compound	symmetry	method	result
CaAuGa	P-6m2	r2SCAN	DOS at the Fermi level (SOC included) 0.42 per eV per atom
Na₃BO₃	P2₁/c	r2SCAN	modulus of rigidity (G) 27.1 GPa; E-modulus 70.1 GPa; Poisson's coefficient ν 0.30; ρ 2.54 g/cc; B 56.7 GPa; AU 0.64
Ta3SeBr6Cl	P3m1	r2SCAN+rVV10 shifted to the HSE06 gap	long-wavelength refractive index 2.59; high-frequency dielectric constant 6.68; refractive index n (λ = 589 nm) 2.47; long-wavelength birefringence 0.317; optical anisotropy Δn (589 nm) 0.397; direct absorption onset at α = 1 μm⁻¹ 1.53 eV
Y₃PtZn₃Ge₂	P6̄2m	r2SCAN	modulus of rigidity (G) 50.4 GPa; E-modulus 128 GPa; Poisson's coefficient ν 0.27; ρ 7.55 g/cc; B 90.0 GPa; AU 1.3
La₂Pt₃AgSn₄	P4̄m2	r2SCAN	DOS at the Fermi level (SOC included) 0.42 per eV per atom
ScPd₄Ga₃	R3̄m	r2SCAN	PDOS(EF) of scandium 3d orbitals per eV per atom of Sc 0.58; PDOS(EF) of palladium 4d orbitals per eV per atom of Pd 0.22; PDOS(EF) of gallium 4s orbitals per eV per atom of Ga 0.083; PDOS(EF) of gallium 4p orbitals per eV per atom of Ga 0.34
Ba₅Sb₃O	I4/mcm	r2SCAN+rVV10	elastic tensor component C11 58.7 GPa; elastic tensor component C12 11.4 GPa; elastic tensor component C13 21.7 GPa; elastic tensor component C33 49.2 GPa; elastic tensor component C44 26.4 GPa; elastic tensor component C66 20.4 GPa
Ba2PtSbN	P4/mmm	r2SCAN+rVV10	ε2^inter(0.5 eV) 3.5; ε2^inter(0.75 eV) 3.3; ε2^inter(1 eV) 3.5; ε2^inter(1.25 eV) 4.0; ε2^inter(1.5 eV) 5.5; ε2^inter(2 eV) 4.5